Simulation summary

DFT (r2SCAN) run on hawleyite (CdS), (110) surface, 6.2 Å slab finished: ionization potential = 6.11 eV [measured: CdS (phase not stated): ionisation energy 6.7 eV (single crystal, (110) face, 1x1 surface)]